Simulation summary

r2SCAN+rVV10 predicts that Cu2NiSiSe2Te2 (C2) has a density of states within about 0.2 eV of the Fermi level of 0.704 states/eV per atom.

hybrid DFT (HSE06) predicts that NbW (Pmm2) has a density of states within about 0.2 eV of the Fermi level of 0.692 states/eV per atom.

BEEF-vdW predicts that ScAgAu (I4mm) has a density of states within about 0.2 eV of the Fermi level of 0.408 states/eV per atom, a mean Fermi velocity of 5.157 10⁵ m/s, a shear modulus (Hill average) of 39.09 GPa, a Young's modulus (Hill average) of 102.6 GPa, an elastic constant C11 of 114.5 GPa and an elastic constant C12 of 89.05 GPa.

MGGAC gives Ag3AsSe4 (P-43m) (-2.4% biaxial strain in the (111) plane) a density of states within about 0.2 eV of the Fermi level of 0.300 states/eV per atom.

EV93 gives Hf2WSSe5 (P3m1) a density of states within about 0.2 eV of the Fermi level of 0.219 states/eV per atom.

mBEEF gives V2MoCr (F-43m) a density of states within about 0.2 eV of the Fermi level of 0.867 states/eV per atom and a mean Fermi velocity of 4.959 10⁵ m/s.

optB86b-vdW predicts that Ni2PdS4 (Cmmm) has a density of states within about 0.2 eV of the Fermi level of 0.545 states/eV per atom.

DFT-LDA gives Ag7Cu (Fmmm) a density of states within about 0.2 eV of the Fermi level of 0.267 states/eV per atom.

SCAN gives PbSi3 (P-4m2) (fixed SnSi3 cell) a density of states within about 0.2 eV of the Fermi level of 0.040 states/eV per atom.

DFT (PBEsol) predicts that Cd2OTe (I-42d) has a density of states within about 0.2 eV of the Fermi level of 0.134 states/eV per atom.

rev-vdW-DF2 predicts that Ta2WZrC4 (Cmmm) (fixed Ta2WTiC4 cell) has a density of states within about 0.2 eV of the Fermi level of 0.290 states/eV per atom.

DFT (r2SCAN) predicts that PtAu3 (C2/m) (+2.4% biaxial strain in the (001) plane) (remark: doubtful: the average over energy may be far from the value at the Fermi level itself, and can even change the other way) has a density of states within about 0.2 eV of the Fermi level of 0.339 states/eV per atom.

WC gives Ga2NSb (Pmc21) a density of states within about 0.2 eV of the Fermi level of 0.201 states/eV per atom.

DFT-LDA predicts that Ge6SiC (P3m1) (-1.5% isotropic strain within the (0001) plane) has a density of states within about 0.2 eV of the Fermi level of 0.092 states/eV per atom.

LDA (VWN) predicts that Zr3V2Zn (P4/mmm) (remark: not the ground state; doubtful) has a density of states within about 0.2 eV of the Fermi level of 1.616 states/eV per atom.

LDA (VWN)+SOC predicts that Y2NiMg (P4/mmm) (fixed Y2NiZn cell) has a density of states within about 0.2 eV of the Fermi level of 0.697 states/eV per atom.

HISS gives HfCuGe (P63/mmc) a density of states within about 0.2 eV of the Fermi level of 0.267 states/eV per atom.

DFT (r2SCAN) gives AlNb5 (Cmmm) (under 7.5 GPa pressure) a density of states within about 0.2 eV of the Fermi level of 0.819 states/eV per atom.

BEEF-vdW predicts that TaOsRh2 (P4/mmm) has a density of states within about 0.2 eV of the Fermi level of 0.769 states/eV per atom and a mean Fermi velocity of 4.672 10⁵ m/s.

DFT (PBEsol) predicts that Nb2AgC (P63/mmc) has a density of states within about 0.2 eV of the Fermi level of 0.532 states/eV per atom, a shear modulus (Hill average) of 61.20 GPa, a Young's modulus (Hill average) of 164.4 GPa, an elastic constant C11 of 303.9 GPa, an elastic constant C12 of 123.9 GPa and an elastic constant C13 of 112.8 GPa.

DFT (PBEsol) predicts that Lu6In2O (Fm-3m) (fixed Y6In2O cell) has a density of states within about 0.2 eV of the Fermi level of 0.900 states/eV per atom.

DFT (PBEsol) gives MoPAs (Cmc21) (-0.75% isotropic strain within the (001) plane) a density of states within about 0.2 eV of the Fermi level of 0.167 states/eV per atom, an energy relative to the unstrained cell of 1.868 meV/atom and a mean in-plane stress, positive in tension of -2.621 GPa.

AM05 predicts that LaSc2Zn (P4mm) has a density of states within about 0.2 eV of the Fermi level of 1.400 states/eV per atom and a mean Fermi velocity of 2.015 10⁵ m/s.

DFT (r2SCAN) predicts that MgZrNi2 (Fm-3m) (sheared by +1.5% between the [001] and [110] axes) has a density of states within about 0.2 eV of the Fermi level of 0.688 states/eV per atom, a mean Fermi velocity of 4.820 10⁵ m/s, an energy relative to the unstrained cell of 0.727 meV/atom and a shear stress of 1.006 GPa.

DFT (r2SCAN) gives Ba2GaAl (R3m) ((0001) biaxial strain, ε∥ = +4.5%, ε⊥ = 0) a density of states within about 0.2 eV of the Fermi level of 0.537 states/eV per atom, a mean Fermi velocity of 2.552 10⁵ m/s, an energy relative to the unstrained cell of 31.99 meV/atom and a mean in-plane stress, positive in tension of 2.502 GPa.

hybrid DFT (HSE06) gives Co4HfNbSi4 (Cmmm) (+2.4% axial strain in the [100] direction) a density of states within about 0.2 eV of the Fermi level of 0.308 states/eV per atom, an energy relative to the unstrained cell of 8.188 meV/atom and a uniaxial stress, positive in tension of 8.347 GPa.

rev-vdW-DF2 predicts that LaNiCuGa (R3m) (ε = +3% along [1-100], all other strain components zero) has a density of states within about 0.2 eV of the Fermi level of 0.713 states/eV per atom and a mean Fermi velocity of 3.832 10⁵ m/s.

r2SCAN+rVV10 gives NbSnSSe3 (P3m1) a density of states within about 0.2 eV of the Fermi level of 0.621 states/eV per atom.

DFT (PBEsol) predicts that TaVN (P-3m1) has a density of states within about 0.2 eV of the Fermi level of 0.537 states/eV per atom, a shear modulus (Hill average) of 111.5 GPa, a Young's modulus (Hill average) of 293.2 GPa, an elastic constant C11 of 432.6 GPa, an elastic constant C12 of 115.8 GPa and an elastic constant C13 of 217.9 GPa.

r2SCAN-L predicts that TiRh5 (Cmmm) (+2% uniaxial strain along [001]) has a density of states within about 0.2 eV of the Fermi level of 1.129 states/eV per atom, an energy relative to the unstrained cell of 4.315 meV/atom and a uniaxial stress, positive in tension of 4.689 GPa.

DFT-LDA gives La5Ag (P4/mmm) (+3% biaxial strain in the (110) plane) a density of states within about 0.2 eV of the Fermi level of 1.637 states/eV per atom.

DFT (r2SCAN) predicts that YCo3B2 (P6/mmm) has a density of states within about 0.2 eV of the Fermi level of 0.552 states/eV per atom, a Drude plasma energy (mean over directions) of 4.316 eV, a Drude plasma energy (in the basal plane) of 2.401 eV, a Drude plasma energy (along c) of 6.660 eV, a resistivity times mean free path, ρλ (mean over directions) of 10.50 10⁻¹⁶ Ω m² and a resistivity times mean free path, ρλ (in the basal plane) of 29.00 10⁻¹⁶ Ω m².